tetragonal CdAgPt2In2 (P-4m2) was studied in PET-OMAD-S (machine-learned potential), where its formation energy per atom equals -0.2 eV/atom.